Simulation summary

At the r²SCAN level, an In atom (bonded to 5 O; 3.70 Å from the defect) at interstitial H (charge -1; as H on metal; nearest metals Zn at 1.6 Å, Zn at 1.7 Å, Zn at 2.9 Å, Zn at 3.1 Å and In at 3.3 Å) in amorphous InGaZnO4 of low density (5.53 g/cm³) (remark: not checked against measurements; a learned potential made the glass; usually not the lowest form at this charge; without the cell's charged background, about 0.2 eV higher per unit of positive charge; with the core hole its sign may differ) shows an initial-state In 1s core-level binding energy shift relative to the In average in the defect-free film of -0.05 eV and an initial-state ΔBE(In 1s) vs. the same atom without the defect of -0.12 eV.